Simulation summary

Task: estimate the HSE06-D3(BJ) on r2SCAN+rVV10 geometries result for one Si atom on free-standing monolayer h-BN with a six-atom hole (one ring) whose 6 rim atoms each carry one H (remark: barely checked against measurements; a lower state that displaces an atom of the sheet isn't counted).
Answer: atomic binding energy at the strongest binding site (free-atom reference, exothermic positive) 1.05 eV and energy relative to an adatom on the pristine sheet, at its deepest site -0.27 eV

Q: What does HISS give for As on Al's site near the interface of Al2O3 on cation-terminated In0.5Ga0.5As(001) (2.1 Å into the amorphous Al2O3 from interface 1, the upper cation-terminated (001) face of In0.5Ga0.5As against Al2O3, at a site bonded to 6 O) (remark: one site in one model; includes a wider rearrangement of the stack; not converged with the cell's size; the same calculation in HSE06 missed its lab check)?
A: The defect effective U parameter centered on charge state +1 is -1.90 eV.